Computed values

| Formula | Space group | Case | Method | Result |
|---|---|---|---|---|
| Rh | Fm-3m | Os diffusion by exchange with a vacancy, on Rh's site, paired with a vacancy of Rh | optB86b-vdW on r2SCAN geometries | magnetic moment of Os at the transition state 0 μ_B |
| CuAl2 | I4/mcm | Os migration by the vacancy mechanism, on Al's site, paired with a vacancy of Al | r²SCAN | magnetic moment of Os at the transition state 0 μ_B; V_rel (saddle point) -12.0 Å3; minimum Os-Al distance at the transition state 2.42 Å; minimum Os-Cu distance at the transition state 2.52 Å |